Within rev-vdW-DF2, the titanium cobalt silicide TiCoSi [#189] (+1.2% uniaxial strain along [11-20]) is found to have an average DOS within approximately ±0.2 eV of the Fermi level of 0.736 states/eV per atom.

Zr3ZnC [Pm-3m] was studied in DFT (r2SCAN), where its average volume per atom equals 18 Å³/atom.

Within DFT-PBEsol, the cesium lithium bromide Cs₃Li₂Br₅ [#44] is found to have a ΔH_f of -1.8 eV/atom.

Li₅In₄ intermetallic [#164] was studied in DFT (r2SCAN), where its ΔH_f equals -0.4 eV/atom.

Within rVV10, the titanium platinum selenide Ti₃PtSe₈ [#164] is found to have an average DOS within approximately ±0.4 eV of the Fermi level of 0.410 states/eV per atom, a polycrystalline shear modulus in the Voigt-Reuss-Hill approximation of 22.93 GPa, a VRH-averaged elastic modulus E of 57.98 GPa, a C11 of 112.3 GPa, a C12 of 32.08 GPa and a C13 of 20.79 GPa.

Within r2SCAN-L, Ge2Si [Imma] is found to have a computed smallest valence-to-conduction band gap at the same k-point of 1.074 eV.

Within HSE06+BSE, K₂Sr₂AsPO₈ [#38] is found to have a binding energy E_bind of the lowest momentum-direct exciton of 1.474 eV and a refractive index at λ = 589 nm from the Bethe–Salpeter equation of 1.711.

Within hybrid DFT (HSE06), Au₅Ag intermetallic [#65] (-0.5% uniaxial strain along [010]) is found to have an average volume per atom of 18 Å³/atom.

EuGe2-type barium silicide (-2.4% uniaxial strain along [11-20], other dimensions held) was studied in DFT-PBEsol, where its λ equals 0.406 and its electronic mean free path at room temperature equals 8.136 nm.

Within r2SCAN+rVV10, Fe₂Co intermetallic [#164] (+1.5% biaxial strain in the (0001) plane) is found to have an average DOS within approximately ±0.2 eV of the Fermi level of 0.363 states/eV per atom, a near-E_F spin polarization of -28.22 % and a highest spin moment of any atom of 2.974 Bohr magnetons.

Within r2SCAN+rVV10, ScRbGeCl₆ [#149] (-1.5% biaxial strain in the (10-10) plane) is found to have a computed band gap of 3.4 eV.

Within PET-OMat-S (machine-learned potential), the magnesium zinc telluride Mg₂Zn₅Te₇ [#160] is found to have a ΔH_f of -0.6 eV/atom.

Within PET-OMat-S (machine-learned potential), Ca6Mg2CuAg3 [I4mm] is found to have a v_t (polycrystal) of 1.978 km s⁻¹ and a Debye temperature from elastic constants of 219.1 K.

V2Se3Te [P-6m2] (on the lattice of Mo2Se3Te) was studied in DFT (LDA), where its computed band gap equals 0.0 eV.

AuAgLa₂Ba₂Se₂Te₄ [#38] was studied in PET-OMAD-S (machine-learned potential) (remark: without LO-TO splitting), where its highest phonon wavenumber at q = 0 (without LO–TO splitting) equals 163 1/cm.

Within DFT-PBEsol, stannite SnZnAg₂Te₄ (remark: without LO-TO splitting) is found to have a highest phonon wavenumber at q = 0 (without LO–TO splitting) of 186 1/cm.